{"compound": "OH-terminated α-cristobalite SiO₂(101) bearing 4.9 single Si–OH groups per square nanometer", "system": "O atom (in Cl3H2HfO2Y; bonded to 2 H and Y) of the adsorbed product of the step Y-O-H* + HfCl4 → Y-O-HfCl3* + HCl (earlier: YCp3 binds at O-H and loses Cp as CpH, then H2O replaces the grafted group's Cp with OH, releasing CpH (twice)), areal coverage of 0.61 per square nanometer", "method": "r2SCAN ΔSCF on r2SCAN+rVV10 geometries", "remark": "its lab check passed, but had no case like this; one OH had gained or lost an atom beforehand, which the equation doesn't show; the product may have lower forms", "core-level O 1s binding energy (from the vacuum level of the adsorbate-free surface, calibrated to one measured line) [eV]": 539.86, "core-level O 1s binding-energy shift (relative to the substrate's own line) [eV]": 1.89, "initial-state part of the O 1s shift (relative to the substrate's own line) [eV]": 0.87, "final-state (screening) part of the O 1s shift (relative to the substrate's own line) [eV]": 1.02}
{"compound": "hydroxyl-covered m-HfO₂(1̄11) with terminal OH at 2.3/nm², bridging OH at 2.3/nm² and H₂O at 2.3/nm²", "system": "surface O atom (bonded to 4 Hf; 3.0 Å below the surface's top heavy atom; one of 6 alike)", "method": "PBEsol ΔSCF on r2SCAN+rVV10 geometries", "remark": "its lab check passed, but had no case like this", "core-level O 1s binding energy (from the vacuum level, calibrated to one measured line) [eV]": 535.23, "core-level O 1s binding-energy shift (relative to the substrate's own line) [eV]": 0.35}